[r²SCAN] tetragonal Cu2AgAu (P4/mmm, #123): mean Bader basin volume (Cu) = 11.7 Å³, mean Bader basin volume (Ag) = 15.6 Å³, mean Bader basin volume (Au) = 18.8 Å³
[r2SCAN+rVV10] triclinic C22H30N2O12 (P-1, #2): mean Bader basin volume (C) = 8.9 Å³, mean Bader basin volume (H) = 4.4 Å³, mean Bader basin volume (O) = 17.0 Å³, mean Bader basin volume (N) = 8.7 Å³
[r²SCAN] orthorhombic Ti6NbRu5 (Immm, #71): mean Bader basin volume (Ti) = 9.6 Å³, mean Bader basin volume (Nb) = 17.7 Å³, mean Bader basin volume (Ru) = 20.5 Å³
[r²SCAN] tetragonal ordered Sr3Ga0.5Al0.5 (I4/mmm, #139): mean Bader basin volume (Sr) = 38.8 Å³, mean Bader basin volume (Ga) = 52.6 Å³, mean Bader basin volume (Al) = 55.5 Å³
[r²SCAN] Na2SrCeO4 (P2/m): mean Bader basin volume (Na) = 9.0 Å³, mean Bader basin volume (Sr) = 16.5 Å³, mean Bader basin volume (Ce) = 16.2 Å³, mean Bader basin volume (O) = 17.6 Å³
[r²SCAN] monoclinic La4NiIn (C2/c, #15): mean Bader basin volume (La) = 30.5 Å³, mean Bader basin volume (Ni) = 22.8 Å³, mean Bader basin volume (In) = 40.6 Å³
[r²SCAN] Ni7P4 (P-6m2): mean Bader basin volume (Ni) = 10.1 Å³, mean Bader basin volume (P) = 13.5 Å³
[r2SCAN+rVV10] monoclinic Cs3Y2USe6 (C2/m, #12): mean Bader basin volume (Cs) = 37.2 Å³, mean Bader basin volume (Y) = 15.6 Å³, mean Bader basin volume (U) = 22.9 Å³, mean Bader basin volume (Se) = 37.9 Å³
[r²SCAN] Cu2AuGeSe4 (I-42m): mean Bader basin volume (Cu) = 14.8 Å³, mean Bader basin volume (Au) = 25.6 Å³, mean Bader basin volume (Ge) = 16.7 Å³, mean Bader basin volume (Se) = 26.7 Å³
[r2SCAN+rVV10] orthorhombic Rb2LiAlSb2 (Ibam, #72): mean Bader basin volume (Rb) = 31.2 Å³, mean Bader basin volume (Li) = 4.3 Å³, mean Bader basin volume (Al) = 10.9 Å³, mean Bader basin volume (Sb) = 56.4 Å³
[r²SCAN] cubic La17Al4Ge9N33 (F-43m, #216): mean Bader basin volume (La) = 19.9 Å³, mean Bader basin volume (Al) = 3.9 Å³, mean Bader basin volume (Ge) = 8.6 Å³, mean Bader basin volume (N) = 16.0 Å³
[r²SCAN] TaCrP (Pnma): mean Bader basin volume (Ta) = 13.8 Å³, mean Bader basin volume (Cr) = 10.2 Å³, mean Bader basin volume (P) = 16.3 Å³
[r²SCAN] monoclinic KZr2F8 (C2/m, #12): mean Bader basin volume (K) = 17.0 Å³, mean Bader basin volume (Zr) = 10.7 Å³, mean Bader basin volume (F) = 12.5 Å³
[r²SCAN] rhombohedral ScMoC2 (R-3m, #166): mean Bader basin volume (Sc) = 8.8 Å³, mean Bader basin volume (Mo) = 11.2 Å³, mean Bader basin volume (C) = 12.2 Å³
[r2SCAN+rVV10] orthorhombic RaInP (Pnma, #62): mean Bader basin volume (Ra) = 32.3 Å³, mean Bader basin volume (In) = 28.0 Å³, mean Bader basin volume (P) = 34.9 Å³
[r²SCAN] PrCuSn2 (Cmcm): mean Bader basin volume (Pr) = 23.4 Å³, mean Bader basin volume (Cu) = 16.7 Å³, mean Bader basin volume (Sn) = 27.7 Å³
[r²SCAN] monoclinic Ba2Pt6ZnAs (C2/m, #12): mean Bader basin volume (Ba) = 25.4 Å³, mean Bader basin volume (Pt) = 23.1 Å³, mean Bader basin volume (Zn) = 13.8 Å³, mean Bader basin volume (As) = 16.4 Å³
[r2SCAN+rVV10] monoclinic TlSbH2F8 (C2/m, #12): mean Bader basin volume (Tl) = 30.6 Å³, mean Bader basin volume (Sb) = 8.1 Å³, mean Bader basin volume (H) = 1.1 Å³, mean Bader basin volume (F) = 15.7 Å³
[r2SCAN+rVV10] monoclinic K3Tl2S4 (C2/c, #15): mean Bader basin volume (K) = 22.5 Å³, mean Bader basin volume (Tl) = 26.7 Å³, mean Bader basin volume (S) = 37.8 Å³
[r2SCAN+rVV10] monoclinic Cs2PaCl7 (C2/c, #15): mean Bader basin volume (Cs) = 37.6 Å³, mean Bader basin volume (Pa) = 17.4 Å³, mean Bader basin volume (Cl) = 30.8 Å³
[r²SCAN] monoclinic Sr2AuIn2 (C2/m, #12): mean Bader basin volume (Sr) = 22.0 Å³, mean Bader basin volume (Au) = 34.0 Å³, mean Bader basin volume (In) = 36.7 Å³
[r²SCAN] tetragonal YRhPO (P4/nmm, #129): mean Bader basin volume (Y) = 13.4 Å³, mean Bader basin volume (Rh) = 16.9 Å³, mean Bader basin volume (P) = 19.1 Å³, mean Bader basin volume (O) = 12.9 Å³
[r2SCAN+rVV10] triclinic NH4AmHP3O10 (P-1, #2): mean Bader basin volume (N) = 15.0 Å³, mean Bader basin volume (H) = 2.4 Å³, mean Bader basin volume (Am) = 16.9 Å³, mean Bader basin volume (P) = 2.9 Å³, mean Bader basin volume (O) = 15.9 Å³
[r²SCAN] monoclinic Ba4Mg3Ga2 (C2/m, #12): mean Bader basin volume (Ba) = 37.8 Å³, mean Bader basin volume (Mg) = 27.6 Å³, mean Bader basin volume (Ga) = 46.8 Å³
[r²SCAN] orthorhombic Pd2TiSi (Cmcm, #63): mean Bader basin volume (Pd) = 18.2 Å³, mean Bader basin volume (Ti) = 10.6 Å³, mean Bader basin volume (Si) = 12.4 Å³
[r²SCAN] Ba9Nb2(N3)N9 (P-1): mean Bader basin volume (Ba) = 26.5 Å³, mean Bader basin volume (Nb) = 12.5 Å³, mean Bader basin volume (N) = 18.4 Å³
[r²SCAN] monoclinic BiSiF7 (P2_1, #4): mean Bader basin volume (Bi) = 16.1 Å³, mean Bader basin volume (Si) = 2.3 Å³, mean Bader basin volume (F) = 13.8 Å³
[r2SCAN+rVV10] orthorhombic BaErAgSe3 (Cmcm, #63): mean Bader basin volume (Ag) = 19.8 Å³, mean Bader basin volume (Ba) = 26.6 Å³, mean Bader basin volume (Er) = 15.6 Å³, mean Bader basin volume (Se) = 31.8 Å³
[r²SCAN] ScZrSe3 (C2/m): mean Bader basin volume (Sc) = 10.9 Å³, mean Bader basin volume (Zr) = 14.1 Å³, mean Bader basin volume (Se) = 31.3 Å³
[r²SCAN] rhombohedral Ir4ZnAl3 (R-3m, #166): mean Bader basin volume (Ir) = 21.4 Å³, mean Bader basin volume (Zn) = 9.3 Å³, mean Bader basin volume (Al) = 4.2 Å³
[r²SCAN] triclinic SiO2 (P-1, #2): mean Bader basin volume (Si) = 2.7 Å³, mean Bader basin volume (O) = 18.5 Å³
[r2SCAN+rVV10] C4H7ClN2Na2O4S (Imma): mean Bader basin volume (Cl) = 33.1 Å³